Computed values

With r2SCAN, we obtain for orthorhombic Mg2Ag4Zn (Cmmm, orthorhombic) an EFG Vzz (Mg) of 1.12 ×10²¹ V/m², a Mg quadrupolar asymmetry parameter ηQ of 0.42, a Mg quadrupolar coupling constant CQ (absolute value) of 5.41 MHz, a highest zero-field quadrupole resonance frequency of the Mg nuclei of 1.57 MHz, an EFG Vzz (Zn) of -0.61 ×10²¹ V/m² and a Zn quadrupolar asymmetry parameter ηQ of 0.46.
Calculations on rhombohedral RbNaB2Br8 (R-3, rhombohedral) with r2SCAN+rVV10 yield an energy above the convex hull of 0.0 meV per atom, an atomisation energy per atom of 3.23 eV per atom and a mass per unit volume of 3.79 g/cm³.